Task: estimate the LAK result for LaRuSi3 in I4mm, no. 107 (r2SCAN-optimized geometry).
Answer: ⟨v_F⟩ 6.43 ×10⁵ m/s

Task: estimate the LAK result for monoclinic cobalt monogermanide (relaxed using the r2SCAN functional, b the shortest axis and a the longest).
Answer: ⟨v_F⟩ 4.93 ×10⁵ m/s